Crystal & Space group & System & Method & Adsorption energy of C by the try's functional [eV] \\
\hline
LaIrGa$_{2}$Ge & I4mm, No. 107 & (112) facet & r²SCAN & 2.90 \\